DFT results

gas-phase reaction BMe3(NMe3) → BMe3 + NMe3 by a collision-limit estimate on ωB97M(2)//PBE0-D3(BJ) (remark: not checked against measurements) => log10(k∞,max/s⁻¹) at 200 °C 12.0
SiO2/4H-SiC stack with (0001) and (000-1) interfaces, Si atom (bonded to 2 O at 1.61 to 1.68 Å and 1 C at 1.88 Å; 1.5 Å from the defect's centre; 1.1 Å into the amorphous SiO2 from the interface at the C face (000-1) of 4H-SiC) at an O vacancy (charge 0; 1.7 Å into the amorphous SiO2 from the interface at the C face (000-1) of 4H-SiC) in a stack by PBEsol ΔSCF on HSE06 geometries (remark: atoms' shifts narrowly missed their lab check; one small model of the interface; the frozen core made Si's shifts 12% too large in test molecules) => Si 2p core-level shift relative to the same atom in the defect-free structure -0.70 eV, Si 2p initial-state shift referenced to the same atom without the defect -0.02 eV, core-hole screening contribution to the Si 2p shift with respect to the same atom in the absence of the defect -0.68 eV
cubic ZnTe (F-43m, No. 216), substitutional Ta on the Zn site by r2SCAN+rVV10 (remark: the spin is unsure) => Ta site-projected magnetic moment inside the PAW augmentation sphere, defect charge 0 1.66 μB, Ta site-projected magnetic moment inside the PAW augmentation sphere, defect charge -1 1.21 μB
SiH2I* dissociation to SiHI* + H* over the hexagonal MoSi2(10-11) surface with Si termination by r2SCAN+rVV10//rev-vdW-DF2 (remark: the same calculation in rev-vdW-DF2 missed its lab check; the surface itself rearranges; no saddle, as the path falls straight to the products) => proposed-path barrier height above the adsorbed initial state 0.04 eV
CF3⁻ + CH2I channel of dissociative attachment to CF3CH2I in the gas phase, parent molecule: 1,1,1-trifluoro-2-iodoethane by r2SCAN-D4//ωB97X-D3(BJ) (remark: not checked against measurements) => thermochemical threshold at 0 K 2.23 eV
bare silicon (001) surface with a 2×1 reconstruction, band of the Si-H stretch of SiH bonded to three Si (one mode per cell) at the reacting site after the step SiH2Cl2(g) → SiHCl2* + H* (at the two atoms of one dimer (bare Si and bare Si)), simulation cell of 2.4 nm² by r2SCAN+rVV10 (remark: not checked against measurements; this method's intensities are noisy on Si and Ge, and weak ones by twofold or more; the product may have lower forms) => IR intensity per cell with the field normal to the surface 7.5 km/mol
gas-phase dissociative ionization e⁻ + SiMe3(NC4H8) → SiMe2(NC4H8) + CH3⁺ + 2 e⁻, ligand: pyrrolidino by ωB97M-V//ωB97X-D3(BJ) (remark: not checked against measurements) => thermochemical threshold at 0 K 13.69 eV
vacant O site near the interface of orthorhombic-phase Hf0.5Zr0.5O2(100) on amorphous SiO2, 1.8 Å into the orthorhombic Hf0.5Zr0.5O2 from interface 1, total charge 0, reaction: the O vacancy + H2 → 2 H on its cations by RPBE (remark: one path at one site in one model; not checked against measurements) => energy change from the isolated neutral site and gaseous H2 to the initial state 0.30 eV, relative energy of the transition state (zero: separated neutral site and H2 gas molecule) 0.86 eV, EFS − E(site⁰) − E(H2, gas) -0.54 eV
bare (0001) face of ruthenium, TiCl4 adsorbed on a full inhibitor layer of (dimethylamino)trimethylsilane (bound by SiMe3(NMe2) → SiC5H14N* + ½ H2; 1.9 per nm²), less one molecule per cell,, supercell area of 1.57 nm² by r2SCAN+rVV10 (remark: not checked against measurements) => adsorption energy for molecular (undissociated) adsorption, negative if favorable -3.69 eV
sublimation Cu2(iPr-guan)2(s) → Cu2(iPr-guan)2(g), molecular lattice, space group C2221, primitive-cell Z = 2 by r2SCAN+rVV10//rev-vdW-DF2 (remark: the same calculation in rev-vdW-DF2 missed its lab check on differences between like compounds) => static sublimation energy without vibrational contributions 136.2 kJ/mol, molar sublimation enthalpy Δ_subH_m(298 K) 132.7 kJ/mol
gaseous GeMe3(NCO), name: (isocyanato)trimethylgermane by PBE0-D3(BJ)//ωB97X-D3(BJ) (remark: not checked against measurements; the ion is at best metastable; a dipole-bound anion wouldn't show in this basis) => electron affinity (adiabatic) -0.69 eV
a single Ir adatom on Ta(110) under 1.5% of biaxial tension by r2SCAN+rVV10 (remark: this method missed its lab check on metal adatoms) => adatom binding energy relative to the free atom (negative = bound) -8.441 eV
+2 charged peroxide defect (self-trapped holes) in amorphous indium gallium zinc oxide (In:Ga:Zn = 2:1:2), on atoms within a few angstroms of one oxygen site at the valence band top, originally bonded to zinc at 1.98 Å and indium at 2.13 and 2.14 Å by r2SCAN (remark: a learned potential made the glass; not checked against measurements, and a related check on crystals missed; a single hole may be bound too weakly; one site in one model; includes a lasting rearrangement of the glass) => effective correlation energy U -0.55 eV
CCH2CH2C/Ir(211) by r2SCAN+rVV10//rev-vdW-DF2 (remark: the same calculation in rev-vdW-DF2 missed its lab check) => formation energy relative to CH4(g) and H2(g) 2.74 eV
gas-phase reaction [FeBr2]2 → 2 FeBr2 by ωB97M-V//PBE0-D3(BJ) (remark: spin-contaminated; a ground state's spin is unsure) => enthalpy of dissociation at 298 K 144.6 kJ/mol, Gibbs free energy change of the reaction at 298 K and 1 bar 94 kJ/mol, Gibbs free energy change of the reaction at 500 K and 1 bar 58 kJ/mol, Gibbs free energy change of the reaction at 700 K and 1 bar 22 kJ/mol
(111)_fcc/(0001)_hcp interphase boundary between Cu and Ru, most stable of 3 small trial structures, stack order bottom-up, domain matching of 13:12 surface cells, strains within 1.4%, 16° in-plane rotation between close-packed directions, random site exchange of ~25% of atoms between the two interfacial planes by r2SCAN (remark: the mixing is imposed, and needn't be stable) => net charge per unit area of the bottom Cu from Bader analysis 0.7 e/nm², Bader charge per area on the upper Ru (positive = electron loss) -0.7 e/nm²
free-standing ZrO2 slab (parent phase: antipolar orthorhombic Pbca, orientation: (100), cation layers: 6), hkl in the 10.1 × 5.3 × 5.1 Å cell setting, 1 HF/27 Å² adsorbed on each face by r2SCAN on r2SCAN+rVV10 geometries (remark: not checked against measurements; sensitive to the arrangement of H) => absolute vacuum-level difference between the two surfaces 0.02 eV
gas-phase reaction BMe2(vinyl) → BHMe2 + C2H2 by CCSD(T)//PBE0-D3(BJ) (remark: not checked against measurements) => ΔH_rxn at 298 K 192.7 kJ/mol
gaseous Sn(C8H4F13S)4 (C8H4F13S has SMILES FC(F)(F)C(F)(F)C(F)(F)C(F)(F)C(F)(F)C(F)(F)CC[S-]), from the crystal with space group C2/c, 2 formula units per primitive cell by rev-vdW-DF2 => dipole moment 3.50 D, average tin–sulfur bond length 2.435 Å
non-crystalline SiBCN with 8 atom % H (represented by Si28B24N54C8H10), reaction Si-N + HF → Si-F + H-N of one molecule with one Si-N bond, for a single 1.86 Å bond selected for its low transition-state energy, attacked Si coordinated by 3 N and 1 C, leaving N by 3 Si at 107° and 119° to that bond by transition-state theory on r2SCAN+rVV10 (remark: not checked against measurements; the glass is a bond-switching model; this glass's gap and easiest reactions may be those of defects; may be several orders of magnitude too high; the attacked bond doesn't fully break; no tunnelling or back reaction) => decadic logarithm of the rate coefficient in s⁻¹ for a molecule in the site neighbouring the bond at 25 °C 10.1, log10(r/s⁻¹) for the per-bond rate r at 25 °C and an equilibrium gas pressure of 1 bar 10.1
the reactant complex of the gas-phase reaction MoF6 + cyclo[NHSiH2NHSiH2] → Mo(cyclo[NSiH2NHSiH2])F5 + HF, singlet; second reactant: a molecular model of a silazane ring of two Si; surface modeled: silicon nitride by ωB97M-V//ωB97X-D3(BJ) (remark: not checked against measurements; a structure keeps a stray imaginary mode) => 298 K enthalpy referenced to the isolated reactants -36.5 kJ/mol
aqueous conversion of [Zn(H2NSO3)(H2O)5]⁺ (octahedral, singlet, ligand bound by 1 amide N) to [Zn(H2NSO3)(H2O)4]⁺ (trigonal bipyramidal, singlet, ligand bound by 1 amide N), balanced by liquid water; ligand, in any protonation state: sulfamate by ωB97M-V/SMD//B3LYP-D4 with no outer waters (remark: not checked against measurements) => standard Gibbs free energy change at 25 °C 13.9 kJ/mol
(100) face of Cu2O with 5.6 bridging OH groups per square nanometer, as a model of natively oxidized copper, against methylated amorphous SiO2 with 2.8 Si-CH3 and 1.4 OH groups per square nanometer, as a model of SiOCH, initial uptake of bis(ethylcyclopentadienyl)ruthenium after the inhibitor butylphosphonic acid (100 Pa; a layer with a one-molecule gap in each cell wherever it stays, which leaves SiOCH with none), precursor partial pressure 10 Pa by transition-state theory on HSE06-D3(BJ)//r2SCAN+rVV10 (no better than guessing on published processes) (remark: r2SCAN+rVV10 missed its lab check on sticking probabilities; first steps on ideal surfaces, not a film's selectivity; one patch of a glass that a learned potential made; the limits are for a further step that takes 1 s or no time; the slab may have a lower form; this approach missed its lab check on selectivity; uptake on SiOCH may be too high; uptake on oxidised Cu is rough) => lower bound on log₁₀(r_Cu,ox/r_SiOCH) for oxidized Cu at 150 °C -20.3, upper estimate of the log10 relative uptake rate, surface-oxidized Cu versus SiOCH, at 150 °C -17.0
single Zn atom on bicrystalline freestanding monolayer h-BN, 21.8° tilt boundary, 5-7 ring structure with B-B bonds by RPBE on r2SCAN+rVV10 geometries (remark: not checked against measurements) => through-layer migration barrier for an atom landing on the upper face, relative to its landing site 5.02 eV, bottom-to-top penetration barrier (Eb) from the as-landed adsorbed state 5.00 eV